Q: What does MS-PBEl give for InGa4As2Sb3 [R3m] (-1.5% uniaxial strain along [0001])?
A: The density of electronic states g(E) within roughly 0.2 eV on either side of the Fermi level is 0.035 states/eV per atom.

Q: What does PBEsol+SOC give for Heusler TiPd2In?
A: The density of electronic states g(E) within roughly 0.2 eV on either side of the Fermi level is 0.847 states/eV per atom and the average v_F is 2.903 10⁵ m/s.

Q: What does rVV10 give for monoclinic ordered Hf0.5Zr0.5STe [Cm, monoclinic] (+1% isotropic strain within the (100) plane)?
A: The density of electronic states g(E) within roughly 0.2 eV on either side of the Fermi level is 0.108 states/eV per atom, the energy relative to the unstrained structure is 1.661 meV per atom and the average in-plane stress (tensile positive) is 0.968 GPa.

Q: What does MS-B86bl give for orthorhombic YScGa2 [Amm2, orthorhombic]?
A: The density of electronic states g(E) within roughly 0.2 eV on either side of the Fermi level is 0.797 states/eV per atom and the average v_F is 3.086 10⁵ m/s.

Q: What does optB86b-vdW give for MnFe2Si [Fm-3m] (+3.6% shear strain between [110] and [001])?
A: The density of electronic states g(E) within roughly 0.2 eV on either side of the Fermi level is 1.020 states/eV per atom, the average v_F is 1.283 10⁵ m/s, the spin polarization near E_F is 98.35 % and the maximum site-projected spin moment is 2.435 μB.

Task: estimate the r²SCAN+SOC result for B2 RhZr.
Answer: density of electronic states g(E) within roughly 0.2 eV on either side of the Fermi level 0.899 states/eV per atom

Task: estimate the DFT (r2SCAN) result for hexagonal Al2NiSi [P63/mmc, hexagonal].
Answer: density of electronic states g(E) within roughly 0.2 eV on either side of the Fermi level 0.481 states/eV per atom

Task: estimate the DFT (PBEsol) result for hexagonal Y2S [P63mc, hexagonal] (at the lattice parameters of Sc2S).
Answer: density of electronic states g(E) within roughly 0.2 eV on either side of the Fermi level 0.595 states/eV per atom, intraband plasma frequency ω_p (isotropic average) 2.366 eV, intraband plasma energy for polarisation parallel to the basal plane 2.595 eV, Drude plasma energy ħω_p along the c axis 1.824 eV, direction-averaged resistivity scaling figure of merit (ρ_0λ) 28.87 10⁻¹⁶ Ω m² and in-plane ρλ product 24.35 10⁻¹⁶ Ω m²

Q: What does HSEsol give for tetragonal TaFePtPd [I-4m2, tetragonal] (-1% isotropic strain within the (001) plane)?
A: The density of electronic states g(E) within roughly 0.2 eV on either side of the Fermi level is 0.347 states/eV per atom, the spin polarization near E_F is -28.92 %, the maximum site-projected spin moment is 2.856 μB, the energy relative to the unstrained structure is 3.296 meV per atom and the average in-plane stress (tensile positive) is -3.705 GPa.

Task: estimate the DFT-LDA result for CoPdCu2In [P3m1] (remark: not the ground state).
Answer: density of electronic states g(E) within roughly 0.2 eV on either side of the Fermi level 1.250 states/eV per atom, spin polarization near E_F -68.08 % and maximum site-projected spin moment 1.454 μB

Q: What does DFT-LDA give for monoclinic InGa2BSb3P [Cm, monoclinic] (at the lattice parameters of InGa2BAs3P)?
A: The density of electronic states g(E) within roughly 0.2 eV on either side of the Fermi level is 0.124 states/eV per atom.

Q: What does rev-vdW-DF2 give for orthorhombic TaZr2TiN4 [Pmm2, orthorhombic] (at the lattice parameters of HfZr2TiN4)?
A: The density of electronic states g(E) within roughly 0.2 eV on either side of the Fermi level is 0.400 states/eV per atom.

Task: estimate the DFT (PBEsol) result for hexagonal Ti2RhPtGa2 [P-6m2, hexagonal].
Answer: density of electronic states g(E) within roughly 0.2 eV on either side of the Fermi level 0.576 states/eV per atom, G_VRH 50.69 GPa, VRH Young's modulus 139.0 GPa, elastic modulus C11 315.3 GPa, elastic modulus C12 160.1 GPa and elastic modulus C13 112.9 GPa

Q: What does TASK give for tetragonal AgCuZnPbSe4 [I-4, tetragonal]?
A: The density of electronic states g(E) within roughly 0.2 eV on either side of the Fermi level is 0.250 states/eV per atom.

Task: estimate the AM05 result for hexagonal YCd2 [P6/mmm, hexagonal].
Answer: density of electronic states g(E) within roughly 0.2 eV on either side of the Fermi level 0.711 states/eV per atom, average v_F 5.297 10⁵ m/s, intraband plasma frequency ω_p (isotropic average) 5.222 eV, intraband plasma energy for polarisation parallel to the basal plane 4.557 eV, Drude plasma energy ħω_p along the c axis 6.346 eV and direction-averaged resistivity scaling figure of merit (ρ_0λ) 11.21 10⁻¹⁶ Ω m²

Task: estimate the DFT (r2SCAN) result for trigonal Nb2CuCS2 [P3m1, trigonal].
Answer: density of electronic states g(E) within roughly 0.2 eV on either side of the Fermi level 0.247 states/eV per atom, intraband plasma frequency ω_p (isotropic average) 3.781 eV, intraband plasma energy for polarisation parallel to the basal plane 4.508 eV, Drude plasma energy ħω_p along the c axis 1.500 eV, direction-averaged resistivity scaling figure of merit (ρ_0λ) 20.22 10⁻¹⁶ Ω m² and in-plane ρλ product 14.39 10⁻¹⁶ Ω m²

Q: What does AM05 give for fluorite-type lutetium dihydride (under +1.5% shear between [001] and [110])?
A: The density of electronic states g(E) within roughly 0.2 eV on either side of the Fermi level is 0.191 states/eV per atom, the average v_F is 7.237 10⁵ m/s, the energy relative to the unstrained structure is 0.547 meV per atom and the shearing stress is 1.173 GPa.

Task: estimate the DFT (PBEsol) result for tetragonal Nb2CN [I41/amd, tetragonal].
Answer: density of electronic states g(E) within roughly 0.2 eV on either side of the Fermi level 0.437 states/eV per atom

Task: estimate the r²SCAN-L result for cubic CrCo3 [Pm-3m, cubic].
Answer: density of electronic states g(E) within roughly 0.2 eV on either side of the Fermi level 1.511 states/eV per atom and average v_F 2.014 10⁵ m/s

Task: estimate the DFT (r2SCAN) result for cubic Ni2AuSn [Fm-3m, cubic].
Answer: density of electronic states g(E) within roughly 0.2 eV on either side of the Fermi level 0.502 states/eV per atom, average v_F 7.034 10⁵ m/s, G_VRH 28.73 GPa, VRH Young's modulus 81.53 GPa, elastic modulus C11 174.9 GPa and elastic modulus C12 163.5 GPa

Q: What does hybrid DFT (HSE06) give for orthorhombic Ti3MoRu4 [Pmmm, orthorhombic]?
A: The density of electronic states g(E) within roughly 0.2 eV on either side of the Fermi level is 0.465 states/eV per atom.

Task: estimate the DFT (PBEsol) result for trigonal TaWMo2N4 [P-3m1, trigonal] (pressurized to 6 GPa).
Answer: density of electronic states g(E) within roughly 0.2 eV on either side of the Fermi level 0.325 states/eV per atom

Task: estimate the SOGGA result for cubic Ir7Sn [Fm-3m, cubic].
Answer: density of electronic states g(E) within roughly 0.2 eV on either side of the Fermi level 0.779 states/eV per atom

Q: What does hybrid DFT (HSE06) give for hexagonal ScTiN [P-6m2, hexagonal]?
A: The density of electronic states g(E) within roughly 0.2 eV on either side of the Fermi level is 0.235 states/eV per atom, the G_VRH is 95.57 GPa, the VRH Young's modulus is 233.3 GPa, the elastic modulus C11 is 330.9 GPa, the elastic modulus C12 is 84.19 GPa and the elastic modulus C13 is 37.83 GPa.